DFT results

Crystal & Space group & Method & Contrast of the reflectance between polarisations at 633 nm [points] & Mean ε2 of the transitions between bands from 800 to 2500 nm & Mean absorption of a small sphere in water from 700 to 1350 nm [μm² per μm³] & Mean absorption of a small sphere in water from 400 to 700 nm [μm² per μm³] \\
\hline
ZnHf2S4 & Fd-3m & r2SCAN & 0 & 10.2 & 30.0 & 5.3 \\